DFT (r2SCAN) predicts that W occupying Ti sites at the (113) twin plane in C54 TiSi2 (2.79 solute atoms per nm², with a the shortest axis and c the longest) (remark: the solute's site lies off the boundary plane) has a shortest tungsten-silicon distance of 2.47 Å, a shortest tungsten-titanium distance of 3.08 Å, a tungsten solute charge by Bader partitioning of 0.02 e and an expansion normal to the boundary relative to the clean boundary of 0.00 Å.